DFT results

PBE0-D3(BJ) run on gaseous Y(thd)3, thd: 2,2,6,6-tetramethyl-3,5-heptanedionato finished: Y-O bond distance, center to ligand = 2.232 Å, intrinsic atomic orbital charge on the central Y = 1.43 e, net Bader charge on the Y center = 2.34 e
transition-state theory on optB88-vdW//r2SCAN+rVV10 run on bare Ru(0001) slab, reaction Ru(tmm)(CO)3 → C7H5O3Ru* + H* (by C-H scission; Ru(tmm)(CO)3 = tricarbonyl(trimethylenemethane)ruthenium) at a full inhibitor layer of butanal (bound by butanal → C4H7O* + ½ H2; 3.8 per nm²), 1.57 nm² slab cell, gas phase at 10 Pa (remark: not checked against measurements; the inhibitors move aside, over an unknown barrier; with estimated vibrations) finished: Arrhenius activation energy referenced to the adsorbed state at 250 °C = 0.98 eV, log10(k/s⁻¹) from the adsorbed state at 250 °C = 3.0, base-10 logarithm of the reverse rate coefficient in s⁻¹ at 250 °C = 6.7, log10 of the reactive sticking coefficient at 250 °C = -8.6
harmonic transition-state theory on rev-vdW-DF2 run on loss of one H atom from adsorbed CHCHCHCCHCHO to the Ir(111) surface, leaving CHCHCHCCHCO* and H* (remark: this method missed its lab check on barriers) finished: lg(k_fwd/s⁻¹) at 200 °C = 11.4, lg(k_fwd/s⁻¹) at 300 °C = 11.6, lg(k_fwd/s⁻¹) at 400 °C = 11.8, log10 of the reverse rate coefficient in s⁻¹ per surface site at 300 °C, for unit coverages of the reacting species = 6.6
HSE run on amorphous indium zinc oxide (In:Zn = 1:3 in atomic ratio) with interstitial hydrogen, 153-atom supercell, sample 1 (remark: a learned potential made the glass; not checked against measurements; the RPA puts such levels lower in energy; the trap may ionise in a larger cell) finished: E_CBM − ε(+1/-1), each charge state in its own ground-state site = -0.56 eV
PBEsol on r2SCAN+rVV10 geometries run on Sr-doped 180° (010) domain wall (Sr on the Zr site) in the polar orthorhombic Pca2_1 phase of ZrO₂, Pbca-type wall (tetragonal X2⁻ mode changes sign, polar layers in register), net charge -2, defect at fractional position (0, 0, 0) of the nonpolar parent, wall area 54 Å² per defect, wall migration by the shift-across path (O crosses the cation plane) (remark: not checked against measurements) finished: domain-wall motion barrier without the defect, for the same wall area = 0.650 eV
LAK + Boltzmann transport with a constant relaxation time run on RhAs [Pnma], r2SCAN structure, axes b < a < c (remark: the same calculation in r2SCAN missed its lab check on Hall coefficients for a constant mean free path; the mean Hall coefficient's sign depends on the scattering that is assumed) finished: weak-field ordinary Hall coefficient at 295 K with the magnetic field along the a axis = 2.28 ×10⁻¹⁰ m³/C, ordinary Hall coefficient for B ∥ b and ωcτ ≪ 1 at 295 K (RH < 0 for electrons) = -0.683 ×10⁻¹⁰ m³/C, ordinary Hall coefficient R0 in the low-field limit (T = 295 K, H ∥ c, negative for electrons) = 10.0 ×10⁻¹⁰ m³/C, direction-averaged ordinary low-field Hall coefficient RH at 295 K (negative for electrons) = 3.88 ×10⁻¹⁰ m³/C
scalar-relativistic ωB97M-V run on single gas-phase pair of neutral Li and Pt atoms, lowest state found, referenced to the free atoms (remark: not checked against measurements) finished: two-body interaction energy at 0.4 Å separation = 728.9 eV, two-body interaction energy at 0.45 Å separation = 521.1 eV, two-body interaction energy at 0.5 Å separation = 379.6 eV, two-body interaction energy at 0.6 Å separation = 211.9 eV
transition-state theory with Eckart tunneling on PW6B95-D3(BJ)//ωB97X-D3(BJ) run on the gas-phase protolysis Nb(CH3)3Cl2 + HCl → Nb(CH3)2Cl3 + CH4 (remark: the same calculation in ωB97M-V missed its lab check on rates) finished: log10 rate constant (cm3 molecule-1 s-1, 100 °C, high-P limit) = -18.8, log10 rate constant (cm3 molecule-1 s-1, 200 °C, high-P limit) = -17.6, log10 rate constant (cm3 molecule-1 s-1, 300 °C, high-P limit) = -16.8, log10 rate constant (cm3 molecule-1 s-1, 400 °C, high-P limit) = -16.2
r²SCAN run on ZrO2 [P42/nmc], Cl on O's site finished: net atomic charge of Cl from Bader analysis, defect charge state +1 = -0.69 e, net atomic charge of Cl from Bader analysis, defect charge state -1 = -0.70 e
r2SCAN+rVV10 run on wurtzite GaN with 33.3% Sc on the cation sublattice, the Sc atoms occupying only every other basal plane, fully relaxed Ga₃₂Sc₁₆N₄₈ supercell finished: density = 5.101 g/cm³, effective polar phonon frequency normal to the c axis = 536 cm⁻¹, effective polar phonon frequency along c = 491 cm⁻¹
ωB97X-D3(BJ) run on gaseous SnHMe⁻, doublet, anion of: hydrido(methyl)tin finished: vibrational zero-point energy = 1.074 eV, harmonic frequency of the softest vibrational mode = 152 cm⁻¹, highest ν_harm = 3104 cm⁻¹
ωB97M-V//ωB97X-D3(BJ) run on electron-induced heterolytic cleavage TaCl₄ → TaCl₃⁺ + Cl⁻ in the gas phase (remark: not checked against measurements) finished: 0 K thermochemical threshold energy = 8.38 eV